Computed values

When Cd on Ga's site next to Li on Ga's site in wurtzite GaN in P63mc is calculated with r2SCAN, the metastable transition level above valence band (-1/-2) is 0.64 eV.
We ran HSE06 on the Y_Hf-Mg_Hf associate in monoclinic HfO₂ in P2₁/c, no. 14 and found that its metastable transition level above valence band (-1/-2) is 1.96 eV, its metastable transition level below conduction band (-1/-2) is 3.72 eV, its metastable transition level above valence band (-2/-3) is 1.25 eV and its metastable transition level below conduction band (-2/-3) is 4.44 eV.
We ran HSE06 on a C_O center in monoclinic ZrO₂ in P2₁/c, no. 14 (remark: the host may rearrange around C_O(+4)) and found that its metastable transition level above valence band (+5/+4) is 1.91 eV and its metastable transition level below conduction band (+5/+4) is 3.30 eV.
We ran r2SCAN on Cl on O's site next to Ge on Al's site in alpha-Al2O3 in R-3c and found that its metastable transition level above valence band (+2/+1) is 4.10 eV and its metastable transition level above valence band (+1/0) is 3.73 eV.
We ran HSE06 on a vacancy of O next to interstitial H in β-Ga2O3 in C2/m and found that its metastable transition level above valence band (+3/+2) is 3.03 eV and its metastable transition level below conduction band (+3/+2) is 1.16 eV.
We ran r2SCAN on the Y_Hf-La_Zr associate in monoclinic HfZrO₄ in Pc, no. 7 (ordered alloy) and found that its metastable transition level above valence band (0/-1) is 0.31 eV and its metastable transition level above valence band (-1/-2) is 0.24 eV.